First-principles data

ordered In0.5Ga0.5Se (Cm), two-dimensional structure, 1L; LDA; electron affinity: 4.32 eV
MoS2, neutral molybdenum-site vacancy (V_Mo) in a sheet, 36-site supercell; GGA-PBE; electron affinity: 5.53 eV